Relaxed structures from a DFT study of the aqueous cleavage of the Al-O bond of Al(OH)2(H2O)-OSi(OH)3 (a cluster model of a silicate of Al) by HF; 3 further explicit waters

They can include metastable forms and fragments. Learned potentials proposed many of the starting structures.

An intermediate (1 Al, 1 F, 14 H, 10 O and 1 Si atoms, singlet), relaxed in B3LYP-D4 in a continuum of water:
27
pbc="F F F"
O -0.87 -2.479 -2.153
Si -0.94 -1.082 -1.297
O -1.403 -1.485 0.246
O -2.086 -0.127 -1.99
O 0.502 -0.399 -1.294
Al 1.689 0.508 -0.366
O 1.283 1.006 1.296
O 0.928 2.209 -1.065
O 2.572 -1.13 0.344
F 3.183 0.92 -1.117
O -1.346 0.878 1.624
O 0.775 -2.72 1.452
O -1.713 2.274 -0.654
H 3.097 -1.642 -0.291
H 1.35 3.027 -0.759
H -1.745 1.924 0.273
H -0.066 -2.339 1.102
H -0.055 2.332 -0.933
H -1.689 -2.973 -2.303
H -1.635 1.056 2.531
H 1.941 -1.777 0.786
H 1.688 0.479 1.998
H -0.345 0.964 1.612
H -2.11 0.794 -1.644
H -1.509 -0.71 0.852
H -2.221 3.1 -0.661
H 0.726 -2.608 2.414

The products' complex (1 Al, 1 F, 14 H, 10 O and 1 Si atoms, singlet), relaxed in B3LYP-D4 in a continuum of water:
27
pbc="F F F"
O -2.026 -1.96 0.066
Si -1.686 -0.828 -1.094
O -2.611 -1.047 -2.425
O -1.985 0.6 -0.388
O -0.157 -0.983 -1.641
Al 1.515 0.873 0.986
O 1.569 -0.769 0.28
O 0.06 1.85 0.663
O 2.384 1.628 -0.623
F 2.863 1.42 1.913
O 1.009 1.208 -2.834
O 0.686 0.27 2.666
O -1.492 -1.19 2.659
H -1.901 -2.898 -0.142
H -3.575 -1.008 -2.341
H -1.217 1.087 0.053
H 1.366 -1.487 0.895
H 0.178 2.564 0.022
H 3.317 1.397 -0.758
H -1.717 -1.498 1.749
H 1.28 -0.155 3.304
H 0.545 0.381 -2.564
H 1.531 0.97 -3.615
H -0.158 -0.282 2.645
H 0.562 -0.955 -0.92
H 1.918 1.483 -1.503
H -2.259 -0.672 2.948

The reactants' complex (1 Al, 1 F, 14 H, 10 O and 1 Si atoms, singlet), relaxed in B3LYP-D4 in a continuum of water:
27
pbc="F F F"
O -0.543 2.42 1.578
Si 0.756 1.459 1.352
O 1.469 1.437 2.839
O 1.82 2.121 0.25
O 0.414 0.024 0.76
Al 0.267 -0.918 -0.77
O 0.166 -1.946 -2.239
O -3.011 -0.568 1.272
O 1.801 0.133 -1.541
F -2.468 1.653 0.052
O -1.173 -1.964 0.032
O 1.612 -2.19 0.036
O -0.983 0.393 -1.51
H -1.332 2.196 1.003
H 2.338 1.015 2.908
H 2.125 3.035 0.344
H 0.949 -1.981 -2.802
H -2.805 -0.461 2.213
H 1.956 0.985 -1.059
H 1.74 0.348 -2.485
H -2.859 0.33 0.862
H -1.626 -2.572 -0.573
H -1.887 -1.458 0.538
H 2.17 -2.699 -0.573
H 2.203 -1.811 0.708
H -1.479 0.107 -2.291
H -1.621 0.912 -0.904
